transition-state theory on r2SCAN+rVV10 gives the reaction [C8H17S]* + MoCl5 → Cl* + [C8H17S]MoCl4 at a full inhibitor layer of 1-octanethiol (bound by OctSH + OH* → C8H17S* + H2O; 4.5 per nm²), less one molecule per cell, on amorphous Al2O3 with 7.2 OH/nm² (in-plane cell area 1.11 nm², pressure of the gas 10 Pa) (remark: not checked against measurements; from a constrained structure, not a true saddle; in the adsorbed product the ligand only bridges to the surface; one patch of a glass that a learned potential made; the slab has a lower form; the true top may be higher; with estimated vibrations) a log10 of the net rate per site in s⁻¹, ignoring competing reactions (250 °C) of 3.3, a log10 of the net rate per site in s⁻¹, ignoring competing reactions (400 °C) of 2.1 and a log10 of the net rate per site in s⁻¹, ignoring competing reactions (550 °C) of 1.3.
HSE gives a stack of monoclinic HfO2(010) between TiN(001) electrodes with 3.7 more O per nm² (remark: one small model of the interface) a number of Bader electrons gained by the electrode per interface area of -4.50 per nm².
scalar-relativistic ωB97M-V gives a pair of neutral Fe and Ba atoms in vacuum (pair energy minus the sum of the isolated-atom energies, lowest state found) (remark: not checked against measurements) an interaction energy (1.3 Å apart) of 35.34 eV, an interaction energy (1.4 Å apart) of 22.15 eV, an interaction energy (1.5 Å apart) of 13.87 eV, an interaction energy (1.6 Å apart) of 8.754 eV, an interaction energy (1.8 Å apart) of 3.216 eV and an interaction energy (2 Å apart) of 1.452 eV.
GGA-PBEsol predicts that P21/c-phase ZrO2 doped with molybdenum (12.5% of cation sites), charge-balanced by cation vacancies (6.25% of cation sites) (cell and ions relaxed to zero stress, single Zr26Mo4O64 SQS cell) (remark: not checked against measurements) has a mean optical permittivity of 5.54.
PBE0-D3(BJ)/SMD//B3LYP-D4 with no outer waters predicts that the displacement of H2O from [InCl4(H2O)2]⁻ by Cl⁻ to form [InCl5(H2O)]²⁻ in water (remark: the same calculation in ωB97M-V/SMD missed its lab check; the method's mean absolute error on like measurements is 8.8 log units) has a log10 of the binding constant at 25 °C of 2.7.
optB88-vdW//rev-vdW-DF2 predicts that the SiHOCH(CH2N(CH3)2)(CH3) adsorbate on the Ni-terminated δ-Ni2Si(100) slab (bulk lattice constants b < a < c) (remark: the same calculation in rev-vdW-DF2 missed its lab check) has a formation energy (against CH4(g), NH3(g), H2O(g), SiH4(g) and H2(g)) of 1.44 eV.
RPBE gives B2 ScRu (space group Pm-3m) (remark: not checked against measurements) a squared Drude plasma energy of 51.6 eV².
RPBE gives Mg-doped Σ9 (114)[1-10] symmetric tilt grain boundary in bcc Mo (one segregated atom for every 0.84 nm² of boundary) (remark: only its sign in r2SCAN was checked against measurements) a Rice-Wang change in the work of separation per solute atom (negative if embrittling) (solute left where the cleavage finds it) of -0.67 eV.
LAK predicts that W on Al's site in a stack of amorphous Al2O3 between W(110) electrodes with 6.2 more O per nm² (distance 2.4 Å to the electrode's outermost atomic plane, interface 1, bonds to 4 O, 8.8×10¹³ cm⁻²) (remark: one site in one model; includes another atom's leaving its site; another form of the defect shifts it differently; only its sign was checked against measurements) has a shift of the electron barrier (positive if the effective work function rises) of 0.84 eV.
HSE06 on r2SCAN geometries gives an O atom (bonded to 2 In and 2 Zn at 2.00 to 2.25 Å) in amorphous In-Ga-Zn-O (In:Ga:Zn = 1:4:1) (sample 2, generated by quenching, no defect introduced) (remark: such values missed their lab check; a learned potential made the glass) a quadrupole coupling C_Q of ¹⁷O of -3.23 MHz.
HSE06 on r2SCAN geometries predicts that a Ga atom (neighbours O at 1.84, 1.86 and 1.91 Å; nearest metal Ga at 3.00 Å; 1.6 Å from the defect) with the most spin in its sphere at an O vacancy (charge +1; the missing O was bonded to 3 Ga; nearest metals Ga at 1.6 Å, Ga at 1.9 Å, Ga at 2.3 Å, Ga at 3.0 Å and Ga at 3.7 Å) in amorphous Ga2O3 (remark: a learned potential made the glass; this form is never the stable one in HSE06) has a net s spin on the atom (in its PAW sphere) of 0.109 electrons, a net p spin on the atom (in its PAW sphere) of 0.123 electrons and a net d spin on the atom (in its PAW sphere) of 0.010 electrons.
HSE gives HfGe2 (space group Cmcm) (r2SCAN structure, axes c < a < b) a mean Fermi velocity of 7.51 ×10⁵ m/s.